When the gas-phase reaction Se(OMe)2 + NH3 → Se(NH2)(OMe) + MeOH is calculated with PBE0-D3(BJ) (remark: not checked against measurements; the barrier from the reactants' complex may be much higher), the activation enthalpy at 298 K (one step, from separated reactants) is 119.0 kJ/mol and the activation entropy at 298 K and 1 bar (one step, from separated reactants) is -156 J/(mol K). When a C atom (bonded to 2 H, N and C; one of 4 alike) of gaseous tetrakis(ethylmethylamido)hafnium (Hf(NEtMe)4) (in the isolated-molecule limit) is calculated with RPBE ΔSCF on r2SCAN+rVV10 geometries (remark: its lab check passed, but lacked some of these elements), the core-level C 1s binding energy (from the vacuum level, calibrated to one measured line) is 290.74 eV and the core-level C 1s binding-energy shift (relative to C bonded to 4 H in gaseous CH4) is -0.10 eV. We ran one-shot HSE06 on r2SCAN+rVV10 orbitals and geometries on an unsupported (001) nanosheet of 6 cation layers taken from the θ polymorph of Al₂O₃ (C2/m) (2×1 slab supercell, top and bottom each binding 2 HCl per 34 Å² cell, (hkl) in the 11.8 × 2.9 × 5.6 Å setting) (remark: not checked against measurements; sensitive to the arrangement of H; the k-mesh can miss a band edge) and found that its electron affinity (from the bulk band edge, mean of both faces) is 2.55 eV. We ran rev-vdW-DF2 on a 3-layer stack of α-In2Se3 (fourfold side down) in AbBcA BcCaB CaAbC stacking (sites lettered from the bottom, anions in capitals) (remark: not checked against measurements; rough, as the gap is nearly or fully closed) and found that its spacing between the facing atomic planes of layers 1 and 2 (from the bottom) is 2.897 Å and its spacing between the facing atomic planes of layers 2 and 3 (from the bottom) is 2.893 Å. When electron-impact ion-pair formation from gas-phase RuOCl giving RuCl⁺ and O⁻ is calculated with B2GP-PLYP-D3(BJ)//ωB97X-D3(BJ) (remark: not checked against measurements; a ground state's spin is unsure), the thermochemical threshold energy at 0 K is 11.67 eV. We ran ωB97M-V//ωB97X-D3(BJ) on electron-impact ion-pair formation from gas-phase TaCl₂Br giving TaCl₂⁺ and Br⁻ (remark: not checked against measurements; a ground state's spin is unsure) and found that its thermochemical threshold energy at 0 K is 8.53 eV. We ran RPBE//rev-vdW-DF2 on the ligand dissociation step Mo(acac)2* → Mo(acac)* + acac* over Mo(321) (acac: acetylacetonate) (remark: an earlier saddle may be higher; the top lies below the separated reactants or products) and found that its activation barrier from the adsorbed reactant is -0.34 eV. When the surface reaction HBr(ads) → Br(ads) + H(ads) on Al-terminated Al₃Ta(110) is calculated with harmonic transition-state theory on RPBE//rev-vdW-DF2, the log10 of the forward rate constant in s⁻¹ (200 °C) is 11.4, the log10 of the forward rate constant in s⁻¹ (300 °C) is 11.6, the log10 of the forward rate constant in s⁻¹ (400 °C) is 11.7 and the log10 of the reaction probability per collision from the gas (300 °C) is -2.4. When the reaction [C4H11O3Si]H* + HfCl4 → [C4H11O3Si]HfCl3* + HCl at a full inhibitor layer of butyltrihydroxysilane (bound by Si(nBu)(OH)3 → SiC4H11O3* + ½ H2; 5.4 per nm²) on bare W(110) (1.48 nm² cell, gas at 10 Pa) is calculated with transition-state theory on rev-vdW-DF2//r2SCAN+rVV10 (remark: not checked against measurements; from a constrained structure, not a true saddle; with estimated vibrations), the Arrhenius activation energy of the reaction from the adsorbed state (250 °C) is 1.82 eV, the log10 of the rate constant of the reaction from the adsorbed state in s⁻¹ (250 °C) is -6.2 and the log10 of the reaction probability per collision (250 °C) is -20.5. When O solute at the Σ9 (114)[1-10] STGB in fcc Cu (number of solute atoms per unit GB area = 0.92 nm⁻²) is calculated with DFT (PBEsol) (remark: the same calculation in r2SCAN missed its lab check; a lower structure may exist), the segregation energy from its most stable site in bulk Cu (negative if bound) (most stable site) is -0.71 eV. When decomposition of adsorbed CH₂CNC to adsorbed CH₂C and adsorbed CN on the Co(0001) surface is calculated with harmonic transition-state theory on optB88-vdW//rev-vdW-DF2 (remark: the same calculation in rev-vdW-DF2 missed its lab check on barriers), the log10 of the forward rate constant in s⁻¹ (200 °C) is 10.6, the log10 of the forward rate constant in s⁻¹ (300 °C) is 11.2, the log10 of the forward rate constant in s⁻¹ (400 °C) is 11.6 and the log10 of the backward rate constant in s⁻¹ (300 °C, per site at unit coverages) is 3.1. When CoCl₂(C₂H₄) → CoCl₂ + C₂H₄ (gas phase) is calculated with B2GP-PLYP-D3(BJ)//ωB97X-D3(BJ) (remark: not checked against measurements), the bond dissociation energy at 0 K is 0.53 eV. We ran LAK on r2SCAN geometries on a Zn atom (bonded to 4 O; 3.63 Å from the defect) at an O vacancy (charge 0; the missing O was bonded to 1 In, 2 Ga and 1 Zn; nearest metals Ga at 1.7 Å, Ga at 1.7 Å, Zn at 1.8 Å, In at 2.7 Å and Ga at 3.2 Å) in a-InGaZnO (In:Ga:Zn = 1:3:6) (remark: such values missed their lab check; a learned potential made the glass) and found that its quadrupole coupling C_Q of ⁶⁷Zn is 34.1 MHz. We ran r2SCAN+rVV10 on hydroxylated monoclinic ZrO2(-111), with 4.5 bridging OH per nm², after replacing 4.5 OH per nm² by F (1.33 nm² cell) and found that its mean Bader charge before the modification (surface Zr bonded to 1 F of the added atoms) is 2.68 e, its mean Bader charge after the modification (surface Zr bonded to 1 F of the added atoms) is 2.70 e, its mean length of the intact back bonds to O before the modification (surface Zr bonded to 1 F of the added atoms) is 2.169 Å and its mean length of the intact back bonds to O after the modification (surface Zr bonded to 1 F of the added atoms) is 2.166 Å. When Re on Si's site in alpha-quartz SiO2 [P3221] (net spin 1 μB at charge +2 and 2 μB at charge +1) is calculated with DD-r2SCAN (remark: such values missed their lab check), the vertical emission energy if radiative (electron capture at charge +2) is 6.47 eV, the vertical photoionization energy (electron release from charge +1) is 9.23 eV, the vertical emission energy if radiative (hole capture at charge +1) is 1.35 eV and the vertical photoionization energy (hole release from charge +2) is 4.11 eV. When wurtzite-type AlN with zinc substituted on 12.5% and tungsten on 4.17% of the cation sites (no applied stress, one SQS realization with cell contents Al₄₀Zn₆W₂N₄₈) is calculated with r2SCAN meta-GGA, the static permittivity perpendicular to c (at fixed strain) is 8.97 and the static permittivity along c (at fixed strain) is 11.14. We ran ωB97M-V//ωB97X-D3(BJ) on the gas-phase silylation MoO2Cl2 + SiHCl3 → MoO2(SiCl3)Cl + HCl and found that its Eckart tunneling factor at the highest transition state (100 °C) is 1.2, its Eckart tunneling factor at the highest transition state (200 °C) is 1.1, its Eckart tunneling factor at the highest transition state (300 °C) is 1.1 and its Eckart tunneling factor at the highest transition state (400 °C) is 1.1. When a pair of neutral Ta and Au atoms in vacuum (lowest state found, impact parameter b = 0, vs. E_cm) is calculated with scalar-relativistic Hartree-Fock (remark: not checked against measurements; lacks spin-orbit coupling, which matters here), the distance of closest approach (at 1 eV) is 2.128 Å, the distance of closest approach (at 3 eV) is 2.005 Å, the distance of closest approach (at 10 eV) is 1.775 Å, the distance of closest approach (at 30 eV) is 1.516 Å, the distance of closest approach (at 100 eV) is 1.241 Å and the distance of closest approach (at 300 eV) is 1.005 Å. We ran r2SCAN+rVV10 on wurtzite ZnO with Ca on 33.3% of the cation sites (stress-free, one quasi-random Zn32Ca16O48 cell, lowest unconstrained path found for polarization reversal in 48 formula units) (remark: not checked against measurements) and found that its switching barrier is 35.3 meV per formula unit. When an O atom (bonded to 1 In, 1 Ga and 1 Zn; 1.68 Å from the defect) at interstitial H (charge +1; as a hydroxyl; nearest metals In at 2.5 Å, In at 2.5 Å, Zn at 2.6 Å, In at 2.7 Å and In at 2.7 Å) in low-density amorphous InGaZnO₄ (4.75 g/cm³) is calculated with r2SCAN meta-GGA (remark: such values missed their lab check; a learned potential made the glass), the quadrupole coupling C_Q of ¹⁷O is 4.61 MHz and the field-gradient asymmetry η is 0.24. We ran PBEsol on rescaled r2SCAN geometries (VASP) on Zr substituting for Ga at an intrinsic stacking fault (ISF) on (111) in GaAs (gallium arsenide) [No. 216] (q = +1) (remark: not checked against measurements; uncertain by about 0.005 eV from the potential step across the fault) and found that its segregation energy (on the site nearest the fault plane, negative if bound, from the side of the polar fault on which the guest's energy is lower) is -0.177 eV. We ran r2SCAN+rVV10//rev-vdW-DF2 on SiCl₂SiCl₃ on (010)-oriented ScSi with a mixed Sc/Si terminating layer (crystal axes chosen so that c < a < b) (remark: the same calculation in rev-vdW-DF2 missed its lab check; a bond is so stretched that an adsorbate may be little more than its pieces) and found that its formation energy (against HCl(g), SiH4(g) and H2(g)) is -7.11 eV. When interstitial carbon near the 4H-SiC(11-20)/SiO₂ interface (0.9 Å into the amorphous SiO2 from interface 1, bonded to 1 C + 2 Si at charge +2, bonded to 1 C + 2 Si at charge -2, Fermi level at the VBM of 4H-SiC, against graphite) is calculated with HSE06 hybrid DFT (remark: one site in one model; not checked against measurements), the formation energy (charge +1) is 3.30 eV. We ran ωB97X-D3(BJ) on gaseous WO(OMe)2⁻ (doublet, anion of: dimethoxooxotungsten) and found that its shortest W-O distance (center to ligand) is 1.719 Å, its longest W-O distance (center to ligand) is 1.951 Å, its smallest O-W-O angle is 116 degrees and its largest O-W-O angle is 124 degrees. We ran r2SCAN+rVV10 on a surface N atom (bonded to 2 Si, and to O of the adsorbate; 1.7 Å below the adsorbate-free surface's top heavy atom) beside intact adsorbed RuO4 on amorphous Si₃N₄ with areal densities of 4.3 × 10¹⁴ NH₂/cm² and 4.3 × 10¹⁴ NH/cm² (adsorbate coverage of 0.86 per nm²) (remark: one small patch, and a learned potential made the glass; the surface is metastable, as it has a lower form; a bond of the surface opens) and found that its shortest bond length N-Si is 1.75 Å, its longest bond length N-Si is 1.76 Å and its bond length N-O (to the adsorbate) is 1.42 Å. We ran r2SCAN+rVV10 on polar orthorhombic (Pca21) Hf₀.₅Zr₀.₅O₂ with Lu on 12.5% of the cation sites and Ta on 12.5% of the cation sites (stress-free, one Hf₁₂Zr₁₂Lu₄Ta₄O₆₄ SQS, monodomain, 1 = long axis, 3 = polarization direction with fluorite as the nonpolar reference) and found that its clamped-ion piezoelectric constant e33 is 0.64 C/m², its internal-strain part of the piezoelectric constant e33 is -2.17 C/m² and its clamped-ion elastic constant C33 is 437 GPa. We ran HSE06 on r2SCAN geometries on an In atom (bonded to 5 O; 3.33 Å from the defect) at interstitial H (charge +1; as a hydroxyl; nearest metals Zn at 2.5 Å, Zn at 2.5 Å, In at 2.8 Å, In at 2.9 Å and In at 3.1 Å) in amorphous indium zinc oxide with an atomic In:Zn ratio of 1:1 (remark: such values missed their lab check, which had only other elements; a learned potential made the glass) and found that its quadrupole coupling C_Q of ¹¹⁵In is 183 MHz. We ran LC-ωPBE-D3(BJ)/SMD//B3LYP-D4 with no outer waters on the aqueous conversion of [Cu(C2H2N3)(H2O)4]⁺ (square pyramidal, doublet, ligand bound by 1 ring N) to [Cu(C2H2N3)(H2O)3]⁺ (square planar, doublet, ligand bound by 1 ring N) (balanced by liquid water; ligand, in any protonation state: 1,2,3-triazole) (remark: not checked against measurements) and found that its standard Gibbs energy change at 25 °C is 6.4 kJ/mol. When the reaction MoH2Cp2* + H* → MoHCp2* + H2* on Si-terminated tetragonal MoSi2(112) is calculated with harmonic transition-state theory on rev-vdW-DF2 (remark: this method missed its lab check on barriers), the log10 of the forward rate constant in s⁻¹ (200 °C, per site at unit coverages) is 3.1, the log10 of the forward rate constant in s⁻¹ (300 °C, per site at unit coverages) is 4.8, the log10 of the forward rate constant in s⁻¹ (400 °C, per site at unit coverages) is 5.9 and the log10 of the backward rate constant in s⁻¹ (300 °C, per site at unit coverages) is 1.7. We ran scalar-relativistic r2SCAN on a pair of neutral Sc and Tl atoms in vacuum (for the lowest-energy unrestricted determinant found) and found that its expectation value of S² (0.3 Å apart) is 2.01, its expectation value of S² (0.35 Å apart) is 2.01, its expectation value of S² (0.4 Å apart) is 2.01, its expectation value of S² (0.45 Å apart) is 2.01, its expectation value of S² (0.5 Å apart) is 2.02 and its expectation value of S² (0.6 Å apart) is 2.01. When cyclo[CH(SiI)CHCHCHCH]* decomposition to adsorbed cyclopentadienyl and SiI* over Ni-terminated δ-Ni₂Si(100) (indexed with b < a < c) is calculated with harmonic transition-state theory on optB88-vdW//rev-vdW-DF2 (remark: the same calculation in rev-vdW-DF2 missed its lab check on barriers; a bond is so stretched that an adsorbate may be little more than its pieces), the log10 of the backward rate constant in s⁻¹ (300 °C, per site at unit coverages) is 6.4. When SiC (polytype 3C, space group F-43m, dopant B, C-site dopant occupancy 6.25%, concentration 3.0×10²¹ cm⁻³) (periodically doped with neutral impurities, r2SCAN cell parameters from before doping, excluding SOC) is calculated with LAK on r2SCAN geometries (remark: the same calculation in HSE06 missed its lab check), the optical effective mass (undoped host with as many holes in rigid bands) is 0.736 m_e and the unscreened plasma energy (undoped host with as many holes in rigid bands) is 2.38 eV.